First-principles data

crystal	space group	case	functional	workfunction [eV]
(21$\bar{3}$7)-oriented TaW$_{6}$ surface	#166	-	r2SCAN+D4	4.24
AcBeSi	P63/mmc	(11-24) surface	r2SCAN	3.06
(312)-oriented Nb$_{12}$RhGe$_{3}$ surface	#202	-	r2SCAN	3.89
Dy2IrAg	Fm-3m	(111) surface	r2SCAN	3.17
(010)-oriented Os$_{8}$Al$_{4}$Ge$_{3}$Si$_{6}$ surface	#9	-	r2SCAN	4.76
(11$\bar{2}$0)-oriented Ta$_{2}$CuZn$_{3}$ surface	#194	-	r2SCAN	4.57
(001)-oriented Mg$_{5}$Cd$_{2}$Ga surface	#140	-	r2SCAN	3.83
Lu3GeS2	C2/c	(131) surface	r2SCAN	3.07